{"compound": "wurtzite aluminum nitride", "space_group": "P63mc, #186", "system": "phosphorus incorporated on the nitrogen sublattice (PN), charge 0", "method": "r²SCAN", "remark": "such values missed their lab check, which had only other elements", "mean Al 2p BE shift vs. defect-free bulk in the initial-state approximation (3 atoms 2.2 Å from the defect centre, lower-valued of 2 groups at this distance) [eV]": -0.27, "Al 2p BE shift vs. defect-free bulk in the initial-state approximation (single atom 2.2 Å from the defect centre, higher-valued of 2 environments at this distance) [eV]": -0.12, "Al 2p initial-state CLS (binding-energy scale, perfect-crystal reference) of one atom at a distance of 3.1 Å from the defect centre [eV]": 0.30}
{"compound": "α-Al2O3", "space_group": "R-3c", "system": "P on O's site, charge -1", "method": "r²SCAN", "remark": "such values missed their lab check, which had only other elements", "Al 2p core-electron binding energy shift ΔCEBE referenced to defect-free bulk (initial-state model, mean of 2 atoms at a distance of 2.1 Å from the defect centre) [eV]": -1.21, "Al 2p core-electron binding energy shift ΔCEBE referenced to defect-free bulk (initial-state model, mean of 2 atoms at a distance of 2.2 Å from the defect centre) [eV]": -1.08}